Calculations on O vacancy near the amorphous La2O3/amorphous HfO2 interface (5.7 Å from interface 1 in a-La2O3, coordinated by 4 La) with DFT (r2SCAN) (remark: one site in one model; a metastable level in HSE06; the glass itself may hold the carrier; the defect moves or rebonds away from this site; a nearby site is lower; a lower state of another sort isn't counted; not converged with the cell's size; a lower structure may be missing; the same calculation in HSE06 missed its lab check) yield a transition level above valence band of amorphous La2O3 (+2/+1) of 3.49 eV.
With HISS, we obtain for an O vacancy near the interface of amorphous La2O3 on amorphous SiO2 (0.1 Å into the amorphous SiO2 from interface 2, at a site bonded to 2 La + 1 Si) (remark: one site in one model; a metastable level in HSE06; a nearby site is lower; a lower state of another sort isn't counted; includes a wider rearrangement of the stack; not converged with the cell's size; the same calculation in HSE06 missed its lab check) a transition level above valence band of amorphous La2O3 (+2/+1) of 4.23 eV.